formula	symmetry	case	method	mode-heat-capacity-weighted average anharmonic linewidth as a percentage of frequency
orthorhombic Ga2Al2Sb2O9	Pbam	at 600 K	r²SCAN	5.5